Computed values

formula  symmetry  theory  energy of mixing from Na2LaBiS4 and Na2LaBiSe4 in the P2/m structure [meV/atom]
monoclinic Na2LaBiSe2S2  P2/m  optB88-vdW  19.16